First-principles data

1. Ge(100)-(2×1), with one H on each dimer atom, after replacing 3.1 H per nm² by F, reaction H(surface) + 1/2 F2(g) → F(surface) + 1/2 H2(g), 1.28 nm² cell: RPBE//r2SCAN+rVV10 (remark: r2SCAN+rVV10 missed its lab check on metals) average reaction energy from zero to this coverage -2.98 eV